DFT results

Within r2SCAN meta-GGA, YCo₂Si₂ (space group I4/mmm) (on the lattice of CaCo2Si2) (remark: without LO-TO splitting) is found to have a highest optical phonon frequency at Γ of 392 cm^-1.